[transition-state theory on r2SCAN+rVV10] a-SiO₂ in the dried state (surface concentration of free OH: 1.4/nm²) with Si sites that are strained and exposed, reaction BCl3 → BCl2* + Cl* (opening one of the surface's Si-O bonds), 10 Pa gas pressure, 1.45 nm² cell (remark: this method missed its lab check on sticking probabilities; one patch of a glass that a learned potential made; the slab has a lower form): Arrhenius parameter Ea for the rate constant from the adsorbed state at 250 °C = 0.28 eV, log10 of the forward prefactor in s⁻¹ at 250 °C, with the adsorbed state as the initial state = 13.3, log10(k/s⁻¹) from the adsorbed state at 250 °C = 10.6, log10 of the reverse rate constant in s⁻¹ at 250 °C = -1.2, lg(rf / s⁻¹) per site, reverse reaction excluded, T = 250 °C = 2.8
[PBE0-D3(BJ) on r2SCAN+rVV10 geometries] amorphous Al2SiO5, one Ar atom, at one cell's bottleneck, in a ring of 3 Al, 3 Si and 6 O atoms, centred 1.62 Å from the nearest atom of the undisturbed glass, closest contact Ar to O 2.43 Å (remark: not checked against measurements; a learned potential made the glass; bonds of the glass change): activation energy for permeation, from the gas phase to the top of the easiest path through the glass = 2.89 eV, diffusion energy barrier ΔE_diff (top of the easiest pathway through the glass, with the lowest-energy site as zero) = 3.06 eV
[DFT (LDA)] wurtzite-structure Al₀.₇₅Sc₀.₂₅N with 8.33% of its cation sites occupied by Ga, (0001)-oriented film at -3% biaxial strain, single Al₃₂Sc₁₂Ga₄N₄₈ special quasirandom structure (remark: the same calculation in r2SCAN+rVV10 missed its lab check): in-plane optical dielectric constant (perpendicular to c) = 5.22, electronic dielectric constant along [0001] = 5.45
[r2SCAN + defect scattering theory] scandium trialuminide (Al₃Sc) (Pm3̄m, No. 221), In dopant on a Sc site (remark: not checked against measurements): Δρ0/c in the dilute limit = 16.3 μΩ cm per at.%
[rev-vdW-DF2] BHF adsorbed on Mo(111) (remark: this method missed its lab check): formation energy (gas-phase references: BH₃, HF, H₂) = -2.96 eV
[a collision-limit estimate on CCSD(T)//PBE0-D3(BJ)] gas-phase reaction [Ga(OiPr)]2 → 2 Ga(OiPr) (remark: not checked against measurements): log₁₀ of the upper-bound high-pressure-limit rate coefficient in s⁻¹ at 200 °C = 6.1, log₁₀ of the upper-bound high-pressure-limit rate coefficient in s⁻¹ at 300 °C = 8.5, log₁₀ of the upper-bound high-pressure-limit rate coefficient in s⁻¹ at 400 °C = 10.2
[RPBE ΔSCF on r2SCAN+rVV10 geometries] adsorbate-free Ru(0001), surface Ru atom (bonded to 9 Ru, and to Ti of the adsorbate; level with the adsorbate-free surface's top heavy atom; one of 2 alike) beside the adsorbed product of the step Ti(NMe2)3* → Ti(NMe2)2* + NMe2* (earlier: Ti(NMe2)4 dissociates at its bond to NMe2), surface coverage 0.99 nm⁻² (remark: its lab check passed, but had no case like this; the product may have lower forms): binding energy of the Ru 3d5/2 photoemission line (zero at the Fermi level, calibrated using one measured line) = 279.58 eV, ruthenium 3d5/2 core-electron binding energy shift (ΔCEBE) from the same level in the substrate = -0.41 eV
[PBE0-D3(BJ)] gas-phase reaction PH2(iBu) → PH + isobutane (remark: not checked against measurements): ΔH(298 K) of reaction = 190.7 kJ mol⁻¹, molar reaction entropy Δ_rS_m at 298 K and 1 bar = 137 J/(mol K)
[DFT (PBEsol)] beta-gallia, interstitial Mn atom, ground-state configuration along the migration path (remark: a rival form or path lies close; the supercell may bias an open shell's anisotropy; not checked against measurements): lowest of the three principal elastic dipole components, charge +2, Fermi level pinned to the VBM (positive = lattice dilation) = 10.4 eV, second-largest principal value of the elastic dipole tensor Pij at q = +2 with the Fermi level at the valence band edge (positive sign for expansion) = 17.9 eV, largest principal value of the elastic dipole tensor in charge state +2 with the Fermi level at the VBM (positive for lattice expansion) = 24.4 eV
[ωB97M-V/SMD//B3LYP-D4] aqueous cleavage of the Si-Si bond of SiH-Si under the dimer of a nine-atom cage cut from Si(100) and capped with H (a cluster model of silicon) by HF, 3 more waters included explicitly, 1 mol dm⁻³ etchant, proceeds directly with no adduct (remark: this method missed its lab check): ΔGRC relative to isolated reactants (T = 25 °C) = 27.4 kJ mol⁻¹, ΔG(INT) relative to isolated reactants (bond cleaved, new group on central atom, T = 25 °C) = 106.3 kJ mol⁻¹, Gibbs free energy change from the isolated reactants to the second transition state (involving 2 H transfers) at 25 °C = 110.6 kJ mol⁻¹, Gibbs energy ΔG of the post-reactive complex relative to the reactants at infinite separation (25 °C) = -41.2 kJ mol⁻¹
[optB88-vdW//rev-vdW-DF2] the reaction cyclo[CH(SiCl2)CHCHCHCH]* → (Cp)* + SiCl2* on Si-terminated hexagonal MoSi2(10-11) (remark: not checked against measurements): surface reaction energy ΔE, each adsorbate in its own cell = 0.40 eV
[harmonic transition-state theory on RPBE//rev-vdW-DF2] the reaction AlHF* → AlH* + F* on Al-terminated γ-TiAl(110): log10(kf/s⁻¹) at 200 °C = 8.3, log10(kf/s⁻¹) at 300 °C = 9.1, log10(kf/s⁻¹) at 400 °C = 9.7, common logarithm of the rate constant of the back reaction in s⁻¹ per site, at 300 °C and unit coverages = 11.6
[PBE0-D3(BJ)] gas-phase reaction SnH3(iPr) → SnH2 + C3H8 (remark: not checked against measurements): one-step enthalpic barrier at 298 K = 205.3 kJ mol⁻¹, ΔS‡ (298 K, 1 bar), one step = 3 J/(mol K)
[RPBE//r2SCAN+rVV10] bare CoSi₂(111) with Si-Co-Si trilayer termination, etch step Cl2(g) → 2 Cl (each on 1 Co and 1 Si) (Cl2 breaking its Cl-Cl bond), surface unit cell of 1.10 nm² (remark: not checked against measurements): initial-state adsorption energy E_ads (negative values indicate binding) = 0.13 eV, ΔE_rxn (separated reactants → product) = -2.95 eV
[DD-r2SCAN] zinc-blende SiGe (F-43m), interstitial Mn, an ordered alloy, net spin 5 μB at charge +2 and 4 μB at charge +1 (remark: such values missed their lab check): FWHM at 0 K of the luminescence from electron capture by a centre of charge +2 = 0.09 eV, FWHM at 0 K of the luminescence from hole capture by a centre of charge +1 = 0.10 eV
[r2SCAN+rVV10] bare TiN(100) surface, reaction Ru(dmbd)(CO)3 → Ru(dmbd)(CO)2* + CO* (Ru(dmbd)(CO)3 = tricarbonyl(2,3-dimethylbutadiene)ruthenium) at a full inhibitor layer of ethanol (bound by EtOH → C2H5O* + ½ H2; 6.7 per nm²), less one molecule per cell,, 1.78 nm² surface unit cell (remark: not checked against measurements): transition-state energy relative to the separated reactants = 1.17 eV, shift of the transition-state energy by the inhibitor, inhibited less uninhibited surface, each at its best site = 2.16 eV, reaction energy to the adsorbed products, relative to the separated reactants = 0.27 eV
[HSE06 (relaxed in HSE06)] a-InGaZnO (In:Ga:Zn = 3:1:1) with one O atom replaced by N, oxygen site, original nearest neighbors: Ga 2.00 Å, In 2.19 Å, In 2.32 Å, In 2.34 Å (remark: a learned potential made the glass; not checked against measurements, and a related check on crystals missed; one site in one model): (1+/0) thermodynamic transition level below the conduction band edge = 0.70 eV, (0/1-) thermodynamic transition level below the conduction band edge = 0.93 eV, (1+/1-) thermodynamic transition level above the valence band edge = 1.67 eV, (1+/0) thermodynamic transition level above the valence band edge = 1.79 eV, (0/1-) thermodynamic transition level above the valence band edge = 1.56 eV
[r2SCAN-D4/SMD//B3LYP-D4 with 12 explicit outer waters] the aqueous equilibrium [CrCl2(H2O)4]⁺ ⇌ [CrCl2(OH)(H2O)3] + H⁺ (remark: the same calculation in ωB97M-V/SMD missed its lab check; the method's mean absolute error on like measurements is 2.6 log units): −log₁₀ Ka (T = 25 °C) = 4.1
[LC-ωPBE-D3(BJ)/SMD//B3LYP-D4] rupture of the Si–N linkage upon HF₂⁻ attack on Si(OH)₃–NH₂ (a molecular model of silicon nitride) in aqueous media, 3 additional explicit water molecules, 1 M etchant, associative mechanism (remark: this method missed its lab check; ωB97M-V's Si-N barriers are far below those from measured etch rates): Gibbs energy of activation at 25 °C taken as the largest increase from the reactants or any preceding minimum = 34.8 kJ mol⁻¹, common logarithm of the transition-state theory (TST) rate per bond per second in 1 molar etchant at 25 °C = 6.7
[r2SCAN-D4//PBE0-D3(BJ)] gas-phase reaction Al(CH3)2Cp → Al(cyclo[CCHCHCHCH])(CH3) + CH4 (remark: not checked against measurements): enthalpy change for the reaction at 298 K = 203.7 kJ mol⁻¹
[r2SCAN with HSE06 band edges] boron nitride (BN) (F4̄3m, No. 216), La dopant on a B site (remark: not converged with the cell's size): ZPL position for electron capture by a center of charge +1 = 4.56 eV, relaxation energy E_rel (electron capture, initial charge +1) = 0.67 eV, mean phonon energy ħω for electron capture at q = +1 = 89 meV, lower bound on the HR factor for electron capture at charge +1 = 7.5, classical barrier for electron capture by multiphonon emission at a center of charge +1 = 5.67 eV, FWHM at 300 K of the luminescence from electron capture by a centre of charge +1 = 0.59 eV
[ωB97X-D3(BJ)] gaseous TiI, name: titanium monoiodide: charge on the Ti atom from Hirshfeld population analysis (HPA) = 0.28 e, charge on the I atom from Hirshfeld population analysis (HPA) = -0.28 e, Hirshfeld spin on Ti = 2.94, Hirshfeld spin on I = 0.07
[PBEsol + Boltzmann transport with a constant relaxation time] BaNi₂Si₂ (Cmcm, No. 63), r²SCAN meta-GGA geometry, axes labelled c, a, b from longest to shortest (remark: the same calculation in r2SCAN missed its lab check on Hall coefficients for a constant mean free path; the mean Hall coefficient's sign depends on the scattering that is assumed): low-field ordinary Hall constant at 295 K for a field applied along the a direction (positive if hole-like) = 0.217 ×10⁻¹⁰ m³/C, ordinary low-field Hall coefficient RH for B ∥ b at 295 K (negative for electrons) = 6.08 ×10⁻¹⁰ m³/C, initial slope dρ_H/dB of the ordinary Hall resistivity at 295 K for B ∥ c (negative if electron-like) = -4.36 ×10⁻¹⁰ m³/C, direction-averaged ordinary low-field Hall coefficient RH at 295 K (negative for electrons) = 0.648 ×10⁻¹⁰ m³/C
[a collision-limit estimate on PBE0-D3(BJ)] gas-phase reaction InHEt2 → InEt2 + H (remark: not checked against measurements): log₁₀ of the upper-bound high-pressure-limit rate coefficient in s⁻¹ at 200 °C = -14.4, log₁₀ of the upper-bound high-pressure-limit rate coefficient in s⁻¹ at 300 °C = -9.0, log₁₀ of the upper-bound high-pressure-limit rate coefficient in s⁻¹ at 400 °C = -5.2
[binary-encounter-Bethe (BEB) theory on Hartree-Fock orbitals with an ωB97M-V threshold] gaseous SiF2Br, name: bromodifluorosilyl radical (remark: not checked against measurements): σ_ion (total, electron impact, 70 eV) = 7.73 Å², σ_ion (total, electron impact, 100 eV) = 7.70 Å², σ_ion (total, electron impact, 200 eV) = 6.35 Å², σ_ion (total, electron impact, 500 eV) = 3.87 Å², σ_ion (total, electron impact, 1000 eV) = 2.39 Å²
[transition-state theory on r2SCAN+rVV10] amorphous Al₂O₃ with 7.2×10¹⁴ OH/cm², reaction [C2H3O2]* + Mo(PhEt)2 → [C2H3O2]Mo(PhEt)* + PhEt (Mo(PhEt)2 = bis(ethylbenzene)molybdenum) at a full inhibitor layer of acetic acid (bound by AcOH + OH* → C2H3O2* + H2O; 5.4 per nm²), less one molecule per cell,, 10 Pa gas pressure, 1.11 nm² cell (remark: not checked against measurements; a higher saddle may lie on the way; an unconfirmed saddle; one patch of a glass that a learned potential made; the reference layer relaxed to a lower form; the slab has a lower form; with estimated vibrations): Arrhenius parameter Ea for the rate constant from the adsorbed state at 250 °C = 1.48 eV, log10 of the forward prefactor in s⁻¹ at 250 °C, with the adsorbed state as the initial state = 13.3, log10(k/s⁻¹) from the adsorbed state at 250 °C = -1.0, log10 of the reactive uptake coefficient at 250 °C = -14.3
[B3LYP-D4/C-PCM with no outer waters] [In(C₃H₄N₂)₂(H₂O)₄]3+ in water, octahedral, singlet, ligand bound by 2 ring N, protonated at ring N ×2; ligand, in any protonation state: imidazole: maximum harmonic frequency ω_max = 3803 cm⁻¹
[harmonic transition-state theory on RPBE//rev-vdW-DF2] the reaction CH2OH* → HCHO* + H* on Al-terminated Al3Ta(110): log10(kf/s⁻¹) at 200 °C = 7.0, log10(kf/s⁻¹) at 300 °C = 8.0, log10(kf/s⁻¹) at 400 °C = 8.7
[ωB97M-V/SMD//B3LYP-D4] SiF₃-OGe(OH)₃ + OH⁻ reaction (aqueous, Si-O cleavage, SiGe oxide cluster model), 3 additional explicit water molecules, 1 M etchant, associative mechanism (remark: this method missed its lab check): electronic part (gas phase) of the Gibbs activation barrier at 25 °C = 128.2 kJ mol⁻¹, implicit solvation contribution to the free energy barrier at 25 °C = -56.8 kJ mol⁻¹, contribution of the zero-point energy change to the free energy of activation at 25 °C = -14.1 kJ mol⁻¹, finite-temperature enthalpy correction to the Gibbs free energy barrier (without ZPVE) at 25 °C = -4.8 kJ mol⁻¹, entropy correction (-TΔS) to the Gibbs activation energy at 25 °C = 10.3 kJ mol⁻¹
[DFT (r2SCAN)] a-InGaO (In:Ga = 1:2), Ga atom (bonded to 4 O; 3.68 Å from the defect) at an O vacancy (charge 0; the missing O was bonded to 2 In and 2 Ga; nearest metals Ga at 1.5 Å, In at 1.9 Å, In at 2.3 Å, Ga at 2.5 Å and Ga at 3.4 Å) (remark: such values missed their lab check; a learned potential made the glass): C_Q(⁷¹Ga) = 17.9 MHz, electric-field-gradient (EFG) asymmetry η = 0.61
[hybrid DFT (HSE06)] ZrBi (Cmcm, No. 63), relaxed using the r2SCAN functional, a the shortest axis and c the longest: ballistic-limit conductance per cross-sectional area, current crossing the (001) plane = 0.274 ×10¹⁵ S/m², ballistic-limit conductance per cross-sectional area, current crossing the (100) plane = 0.243 ×10¹⁵ S/m², ballistic-limit conductance per cross-sectional area, current crossing the (010) plane = 0.198 ×10¹⁵ S/m², ballistic-limit conductance per cross-sectional area, current crossing the (110) plane = 0.237 ×10¹⁵ S/m², ballistic-limit conductance per cross-sectional area, current crossing the (101) plane = 0.244 ×10¹⁵ S/m², ballistic-limit conductance per cross-sectional area, current crossing the (011) plane = 0.234 ×10¹⁵ S/m²
[transition-state theory on RPBE with PBEsol's prefactor] a single Al adatom on Ti(0001) (remark: the same calculation in r2SCAN+rVV10 missed its lab check on barriers): surface-diffusion hop rate per path, lowest-barrier direction, 25 °C = 1.4e+11 s⁻¹